Computed values

AgNbTa (space group P4/nmm) by DFT (PBEsol) -> bulk modulus 179 GPa
Mo$_2$ZrTi$_2$ (space group R$\bar{3}$m) by EAM (force field) -> bulk modulus 150 GPa